Computed values

Within r2SCAN, of the electrons alone, at long wavelengths, NbOI2Cl (C2) is found to have a birefringence δ of 0.175 and a refraction index of 2.394.